Computed values

cubic Ti₆ZnAl (space group Pm3̄, no. 200); PET-OMAD-S (machine-learned potential); Hill shear modulus 53.89 GPa; E_Hill 138.9 GPa; elastic constant C11 197.5 GPa; elastic constant C12 65.52 GPa; elastic constant C44 47.05 GPa; Hill-averaged Poisson ratio 0.289
monoclinic ScAlO₃ (space group P2₁/m, no. 11); DFT (PBEsol); Hill shear modulus 72.76 GPa; E_Hill 188.6 GPa; Hill-averaged Poisson ratio 0.296; aggregate compressional wave velocity VP 8.627 km s⁻¹; S-wave velocity of the polycrystalline material 4.644 km s⁻¹; vs observed: ScAlO3 (perovskite, Pnma): shear modulus = 140 GPa (isotropic aggregate), longitudinal speed of sound = 10.08 km/s (isotropic aggregate value), transverse speed of sound = 5.72 km/s (isotropic aggregate)